crystal & symmetry & theory & formation energy from the elements [eV atom⁻¹] \\
\hline
Ga2MgSiAs4 & I-4 & r²SCAN+rVV10 & -0.4 \\